First-principles data

crystal & space group & case & method & remark & result \\
\hline
WSb2O6 & P-1 & positive charge carriers (holes) & HSE06 + SOC & - & (S²σ/τ)_max at T = 300 K 11 ×10¹⁰ W/(m K² s); (S²σ/τ)_max at T = 600 K 23 ×10¹⁰ W/(m K² s); (S²σ/τ)_max at T = 900 K 27 ×10¹⁰ W/(m K² s) \\
defect pyrochlore PbTcO3 & - & - & r²SCAN & without LO-TO splitting & highest phonon wavenumber at q = 0 (without LO–TO splitting) 673 cm^-1 \\
CoAuO2 & P63/mmc & temperature: 600 K & r²SCAN+U & - & lattice thermal conductivity 30 W/(m K); κ_L (isotopically pure) 30 W/(m K); lattice contribution to the thermal conductivity with 100 nm grains 21 W/(m K); thermal diffusivity α (lattice only) 8.7 mm²/s; isochoric volumetric heat capacity 3.46 MJ/(m³ K); heat-capacity-weighted phonon–phonon linewidth in per cent of frequency 1.1 \\
InAlS2 & C2/c & n-type conduction & HSE06 + SOC & - & (S²σ/τ)_max at T = 300 K 3.2 ×10¹⁰ W/(m K² s); (S²σ/τ)_max at T = 600 K 9.6 ×10¹⁰ W/(m K² s); (S²σ/τ)_max at T = 900 K 19 ×10¹⁰ W/(m K² s) \\
NiSO4 & Pmn21 & at 600 K & r²SCAN+U & - & a-axis lattice thermal conductivity of a single 100 nm grain 2.5 W/(m K); b-axis lattice thermal conductivity of a single 100 nm grain 2.6 W/(m K); c-axis lattice thermal conductivity of a single 100 nm grain 2.8 W/(m K) \\
Ba2AgBi & Fm-3m & n-type conduction & HSE06 + SOC & - & Seebeck coefficient (1e+18 cm⁻³ doping, 600 K) -58 uV/K; Seebeck coefficient (1e+19 cm⁻³ doping, 600 K) -196 uV/K; Seebeck coefficient (1e+20 cm⁻³ doping, 600 K) -170 uV/K; Seebeck coefficient (1e+21 cm⁻³ doping, 600 K) -44 uV/K \\
BaCuF4 & Cmc21 & - & r²SCAN & - & specific isochoric heat capacity c_v at T = 298 K 0.481 kJ/(kg K) \\
Cs2PuO2Cl4 & C2/m & - & HSE06 & - & ε_inf 2.80; refraction index 1.67; n_max − n_min 0.100; sub-gap reflectivity R 0.063; electronic part of the polarisability (α_el) 22.7 Å³ per formula unit \\
CrGeSbO6 & P42nm & temperature: 600 K & r²SCAN+U & - & a-axis lattice thermal conductivity of a single 100 nm grain 9.0 W/(m K); b-axis lattice thermal conductivity of a single 100 nm grain 9.0 W/(m K); c-axis lattice thermal conductivity of a single 100 nm grain 9.8 W/(m K) \\
BaSbSe2F & P-1 & positive charge carriers (holes) & r²SCAN + SOC & The undoped crystal's own electrons and holes change the coefficient by 10 μV/K or more up to 10¹⁸ per cm³ at 900 K, and the second set's often at heavier doping and lower temperature too. Those values hang on the gap, and on giving electrons and holes the same relaxation time. r2SCAN usually makes a gap too narrow. HSE06 gives these bands a gap of 1.78 eV & (S²σ/τ)_max at T = 300 K 8.9 ×10¹⁰ W/(m K² s); (S²σ/τ)_max at T = 600 K 14 ×10¹⁰ W/(m K² s); (S²σ/τ)_max at T = 900 K 14 ×10¹⁰ W/(m K² s) \\
C7H6CuIN4 & C2 & positive charge carriers (holes) & HSE06 + SOC & The holes are so heavy that they may hop rather than move in bands, which the calculation assumes & Seebeck coefficient (1e+18 cm⁻³ doping, 600 K) 731 uV/K; Seebeck coefficient (1e+19 cm⁻³ doping, 600 K) 533 uV/K; Seebeck coefficient (1e+20 cm⁻³ doping, 600 K) 334 uV/K; Seebeck coefficient (1e+21 cm⁻³ doping, 600 K) 136 uV/K \\
Ba5(BO3)3(CN) & C2221 & - & r²SCAN & - & pressure coefficient of the highest-frequency mode 0.9 cm-1/GPa; mode Grüneisen parameter γ of the highest optical phonon 0.03; smallest Gruneisen parameter of phonon modes at 50 cm-1 and above -0.06; K_0 66 GPa \\
Cs2Cu3IrF12 & R-3m & - & r²SCAN & has imaginary modes; without LO-TO splitting & highest phonon wavenumber at q = 0 (without LO–TO splitting) 587 cm^-1 \\
BiCu2O2(PO4) & Pnma & temperature: 300 K & r²SCAN & - & frequency at 50% cumulative lattice thermal conductivity 55 cm^-1; frequency at 90% cumulative lattice thermal conductivity 248 cm^-1 \\
InSeS & P21/c & - & r²SCAN and r²SCAN+rVV10 & - & static dielectric constant 12.1 \\
wolframite-type gallium niobate & - & - & r²SCAN & - & Fröhlich α for holes 3.5; Fröhlich α for electrons 2.4 \\
Au2InGaO6 & C2/c & temperature: 300 K & r²SCAN & - & frequency at 50% cumulative lattice thermal conductivity 61 cm^-1; frequency at 90% cumulative lattice thermal conductivity 185 cm^-1 \\
Mg3MnS4 & P2/c & - & r²SCAN & - & √⟨u_a²⟩ of S at 298 K 0.082 Å; rms displacement of S along the b axis at 298 K 0.082 Å; u_rms of S along c at 298 K 0.082 Å \\
AgGaTeS & I212121 & - & r²SCAN+rVV10 & - & distance between the nearest gallium and sulfur atoms 2.31 Å; distance between the nearest silver and sulfur atoms 2.58 Å; distance between the nearest gallium and tellurium atoms 2.59 Å \\
NbCoSi & Pnma & electrons & r²SCAN + SOC & The undoped crystal's own electrons and holes change the coefficient by 10 μV/K or more up to 10²¹ per cm³ at 300 K, up to 10²¹ at 600 K and up to 10²¹ at 900 K, and the second set's often at heavier doping and lower temperature too. Those values, of which some even have their sign reversed, hang on the overlap, and on giving electrons and holes the same relaxation time & (S²σ/τ)_max at T = 300 K 0.023 ×10¹⁰ W/(m K² s); (S²σ/τ)_max at T = 600 K 0.49 ×10¹⁰ W/(m K² s); (S²σ/τ)_max at T = 900 K 0.89 ×10¹⁰ W/(m K² s) \\
praseodymium oxysulfide (Pr2O2S) & P-3m1 & temperature: 300 K & r²SCAN & - & 50% thermal conductivity accumulation frequency at 100 nm grain size 88 cm^-1; 90% thermal conductivity accumulation frequency at 100 nm grain size 175 cm^-1 \\
ZrTe3 & P21/m & - & PBEsol + SOC & - & critical temperature for superconductivity with Coulomb parameter μ* = 0.10 0.24 K; critical temperature for superconductivity with Coulomb parameter μ* = 0.16 0.00 K \\
BiSbTe3 & P21/m & - & r²SCAN+rVV10 & - & average phonon frequency of the Bi atoms 67 cm^-1; average phonon frequency of the Sb atoms 89 cm^-1; average phonon frequency of the Te atoms 86 cm^-1 \\
Sr3GeN3 & R-3 & - & r²SCAN & - & volume 18.9 Å3/atom \\